Simulation summary

LiAsBr4 (space group #15)
functional: r²SCAN+rVV10 shifted to the HSE06 gap
RI at 589 nm (along b): 2.34
refractive index for 589 nm light polarised parallel to the a-axis: 2.40
n(589 nm, E ⊥ ab): 2.57

C10H9ClN2O6 (space group #2)
functional: r²SCAN+rVV10 shifted to the HSE06 gap
n(589 nm) at 38° from the a axis: 1.63
refractive index at 589 nm for light polarized at 56° to b: 1.83
refractive index at 589 nm for light polarized at 39° to b: 1.91

NaGdTe2 (space group #166)
functional: r²SCAN+rVV10 shifted to the HSE06 gap
ordinary refractive index at 589 nm: 3.18
index of refraction for c-polarized light (589 nm): 2.80

C8H12BGaIN4S2 (space group #12)
functional: r²SCAN+rVV10 shifted to the HSE06 gap
n(589 nm) at 45° from the a axis: 1.84
RI at 589 nm (along b): 1.90
refractive index at 589 nm at 13° to the c axis: 2.14